Computed values

Calculations on the band of the antisymmetric deformation of CH3 bonded to N (4 modes per cell) at the reacting site before the step O-Hf(C5H5)(NMe2)(OH)* + H2O → O-Hf(C5H5)(OH)2* + HNMe2 (earlier: HfCp(NMe2)3 binds at O-H and loses NMe2 as HNMe2, then H2O replaces the grafted group's NMe2 with OH, releasing HNMe2) on α-cristobalite SiO2(101) surface with 4.9 single silanol groups per nm² (slab model with a cell area of 1.6 nm²) with GGA-PBEsol (remark: not checked against measurements) yield an integrated IR absorption intensity per cell, polarised along the surface normal of 9.1 km/mol.